Simulation summary

- rhombohedral scandium oxide (Sc2O3) (space group R-3c, rhombohedral): PBEsol structural energy difference relative to the Pbca form -17.59 meV atom⁻¹